crystal, system, functional, remark, transition-state energy relative to the adsorbed reactant [eV]
F transfer to the surface (WOF4* → WOF3* + F*) on the Si-terminated (112) slab of tetragonal WSi2 with a preadsorbed Cl layer of 6.4 atoms nm⁻², surface cell area 1.24 nm², r²SCAN+rVV10//rev-vdW-DF2, the same calculation in rev-vdW-DF2 missed its lab check on clean surfaces' barriers; the surface itself rearranges; the layer has a lower arrangement that the search missed; may include a further rebuilding of the surface, 0.78
reaction AlH2(EtCp)* → AlH2* + (EtCp)* on Al-terminated Ni2Al3(10-11), -, optB88-vdW//rev-vdW-DF2, "the same calculation in rev-vdW-DF2 missed its lab check; an adsorbate's ring lies on the surface, and has nearly left its metal", 0.43